First-principles data

## ordered In0.5Al0.25Ga0.25P0.5Sb0.5 (Cm), -0.8% (010) biaxial strain
DFT (PBEsol) results
lowest optical phonon at the zone centre (negative if imaginary): 37.43 cm⁻¹

## Mn3FeNi2 (P4/mmm), -1.5% (110) biaxial strain
r2SCAN meta-GGA results
net moment: 2.54 μB per atom

## Rb3AsSe4 (I-43m)
PET-OMAD-S (machine-learned potential) results
volume: 34.1 Å³ per atom

## AlInN2 (P-4m2)
r2SCAN meta-GGA results
lowest optical phonon at the zone centre (negative if imaginary): 210.1 cm⁻¹
mean electronic relative permittivity: 5.668
long-wavelength refractive index (mean over directions): 2.381

## La2SbO2 (I4/mmm)
SevenNet-l3i5 (machine-learned potential) results
highest zone-centre vibration of the computed cell: 517.1 cm⁻¹

## CrFe5Pd4 (Cmmm)
DFT (PBEsol) results
remark: doubtful
bulk modulus: 191 GPa

## RbMgRhCl6 (P312)
r2SCAN+D3(BJ) results
energy of formation: -1.66 eV per atom

## Hg2Zn4TeSSe4 (C2), +2.4% shear strain between [100] and [010]
Stillinger-Weber (force field) results
remark: without LO-TO splitting
top optical phonon: 410 cm⁻¹